conversion of surface-bound MoO2Br2 and BH2 into surface-bound MoO2Br and BH2Br on Mo(110); rev-vdW-DF2 (remark: this method missed its lab check); activation barrier from the separately adsorbed reactants 1.07 eV